DFT (LDA) predicts that sphalerite-structure AlN:(Li,P) with 16.7 at.% Li and 16.7 at.% P relative to all cations (cell and ions relaxed to zero stress, single Al32Li8P8N48 SQS cell) (remark: not checked against measurements) has a cell length a of 4.301 Å.
DFT (r2SCAN) predicts that niobium trialuminide (NbAl3) [I4/mmm, no. 139] has a cell length a of 3.835 Å and a lattice parameter c of 8.579 Å.
DFT (LDA) gives layered hexagonal (held flat) GaN with Gd on 33.3% of the cation sites (clamped to the wurtzite phase's (0001) plane at +3% biaxial strain, one quasi-random Ga32Gd16N48 cell) (remark: not checked against measurements) a cell length a of 3.474 Å and a lattice constant c of 4.906 Å.
DFT (LDA) predicts that sphalerite-structure AlN:(Be,Si) with 8.33 at.% Be and 8.33 at.% Si relative to all cations (cell and ions relaxed to zero stress, single Al40Be4Si4N48 SQS cell) (remark: not checked against measurements) has a cell length a of 4.295 Å.
DFT (PBEsol) predicts that polar orthorhombic (Pca21) ZrO2 with Zn on 6.25% of the cation sites and W on 6.25% of the cation sites (stress-free, one quasi-random Zr28Zn2W2O64 cell) (remark: not checked against measurements) has a cell length a of 5.250 Å, a lattice parameter b of 5.029 Å and a lattice constant c of 5.059 Å.
hybrid DFT (HSE06) predicts that Mg-substituted wurtzite ZnS (25% cation-site substitution) (cell and ions relaxed to zero stress, single Zn36Mg12S48 SQS cell) (remark: not checked against measurements) has a cell length a of 3.882 Å and a lattice constant c of 6.327 Å.
r²SCAN+rVV10 predicts that a rutile cell of 16 TiO2 formula units in which 1 Zn and 2 Sb occupy Ti sites (energetically most favorable arrangement found, stress-free (P1), referred to the ideal rutile cell with a ≤ b) (remark: not checked against measurements; the rutile cell can't hold a distortion that may lower it; its symmetry isn't settled) has an a-axis length of 4.608 Å, a b of 4.608 Å, a lattice parameter c of 2.978 Å, a formula unit volume Vfu of 31.61 Å^3 and a maximum deviation of the cell angles from 90° of 0.2 degrees.
DFT (LDA) predicts that h-BN-like GaN with 8.33% Cr substitution on the cation sublattice, layers constrained to be planar (cell and ions relaxed to zero stress, single Ga44Cr4N48 SQS cell) (remark: not checked against measurements) has a cell length a of 3.298 Å and a lattice constant c of 4.587 Å.
DFT (LDA) predicts that sphalerite-structure Al0.67Sc0.33N:(Ca,Hf) with 4.17 at.% Ca and 4.17 at.% Hf relative to all cations (cell and ions relaxed to zero stress, single Al28Sc16Hf2Ca2N48 SQS cell) (remark: not checked against measurements) has a cell length a of 4.550 Å.
DFT (PBEsol) predicts that rock salt Zn0.67Mg0.33O with Ce on 4.17% of the cation sites and compensating vacancies on 4.17% of the cation sites (stress-free, one quasi-random Zn28Mg16Ce2O48 cell) (remark: not checked against measurements) has a cell length a of 4.288 Å.
DFT (LDA) predicts that B3-type ZnS with Cd at 50% cation-site occupancy (cell and ions relaxed to zero stress, single Zn24Cd24S48 SQS cell) (remark: not checked against measurements) has a cell length a of 5.522 Å.
hybrid DFT (HSE06) predicts that polar orthorhombic (Pca21) Hf0.5Zr0.5O2 with Ga on 3.12% of the cation sites and F on 1.56% of the anion sites (cell and ions relaxed to zero stress, single Zr16Hf15GaO63F SQS cell) (remark: not checked against measurements) has a cell length a of 5.263 Å, a lattice parameter b of 5.041 Å and a lattice constant c of 5.070 Å.
DFT (PBEsol) predicts that layered hexagonal Zn0.67Mg0.33O (layers constrained to be planar) doped with 8.33% Na on the cation sublattice and charge-compensated by 4.17% vacancies on the O sublattice (cell and ions relaxed to zero stress, single Zn28Mg16Na4O46 SQS cell) (remark: not checked against measurements) has a cell length a of 3.484 Å and a lattice constant c of 4.362 Å.
DFT (PBEsol) predicts that rock salt Al0.75Sc0.25N with C on 4.17% of the anion sites and O on 4.17% of the anion sites (cell and ions relaxed to zero stress, single Al36Sc12C2N44O2 SQS cell) (remark: not checked against measurements) has a cell length a of 4.181 Å.
DFT (PBEsol) gives a perovskite (SrZrO3)_8 cell with 1 H inserted interstitially and In occupying 1 of the Zr positions (lowest-energy config. found, stress = 0, SG P1, pseudocubic a ≤ b ≤ c) (remark: not checked against measurements) an a-axis length of 4.086 Å, a b of 4.103 Å, a lattice parameter c of 4.114 Å, a formula unit volume Vfu of 68.95 Å^3, a mean angle subtended at a shared anion by adjacent octahedral cations of 154.0 degrees and a maximum deviation of the cell angles from 90° of 0.8 degrees.
DFT (r2SCAN) gives cation-codoped polar orthorhombic ZrO2 containing Sr (6.25% of cation sites) and Ta (12.5% of cation sites) (cell and ions relaxed to zero stress, single Zr26Ta4Sr2O64 SQS cell) (remark: not checked against measurements) a cell length a of 5.303 Å, a lattice parameter b of 5.081 Å and a lattice constant c of 5.134 Å.